First-principles data

rhombohedral MoS2, Li-on-Mo substitution (Li_Mo) / hybrid DFT (HSE06) (remark: a charge may not be stable) / lowest charge state that is stable: -3 e
α-quartz germanium dioxide [#152], Ce-for-Ge substitution / hybrid DFT (HSE06) (remark: not checked against measurements) / lowest charge state that is stable: -1 e
InN, Si-on-N substitution (Si_N) / r2SCAN with HSE06 band edges (remark: a further charge may be stable; this method missed its lab check) / lowest charge state that is stable: 0.00 e
ordered In0.75Al0.25As [P-43m, No. 215], Nb-on-In substitution (Nb_In), an ordered alloy / hybrid DFT (HSE06) / lowest charge state that is stable: 0.00 e